harmonic transition-state theory on optB88-vdW//rev-vdW-DF2 gives the elementary step O3* → O2* + O* on Rh(211) precovered with 1.7 cyclopentadienyl groups per nm² (slab cell with a surface area of 1.78 nm²) (remark: the same calculation in rev-vdW-DF2 missed its lab check on clean surfaces' barriers; the search may have missed a lower arrangement of the layer; no saddle was found on the path) a common logarithm of the reaction probability per surface collision from the gas phase at 300 °C, layer blocking not included of 0.0.
harmonic transition-state theory on r2SCAN+rVV10//rev-vdW-DF2 gives the dissociation of Ru(CO)5* into Ru(CO)4* and CO* on the Ru(0001) surface precovered with CO at 7.5 nm⁻² (slab cell with a surface area of 1.59 nm²) (remark: the same calculation in rev-vdW-DF2 missed its lab check on clean surfaces' barriers; the saddle has no imaginary mode on a rigid slab; may be too fast, as any rise to the separated fragments isn't counted) a common logarithm of the reaction probability per surface collision from the gas phase at 300 °C, layer blocking not included of 0.0.
harmonic transition-state theory on rev-vdW-DF2 gives *MoO2F2 → *MoO2F + *F on Mo(110) predosed with fluorine to 10.7 atoms nm⁻² (slab cell with a surface area of 1.12 nm²) (remark: this method missed its lab check on clean surfaces' barriers; the layer has a lower arrangement that the search missed; the saddle has no imaginary mode on a rigid slab; the layer rearranges into a higher form than its reference, and a lower one may exist; an earlier saddle may be higher; may be too fast, as any rise to the separated fragments isn't counted) a common logarithm of the reaction probability per surface collision from the gas phase at 300 °C, layer blocking not included of 0.0.